First-principles data

crystal; symmetry; functional; remark; result
iridium palladium germanide (IrPdGe2); P2_1; PBEsol; -; DOS within ~0.2 eV of E_F 0.540 states/eV per atom
ordered InP0.2As0.6Sb0.2; R3m; PBEsol; without LO-TO splitting; maximum zone-center phonon frequency (no LO-TO splitting) 296 cm-1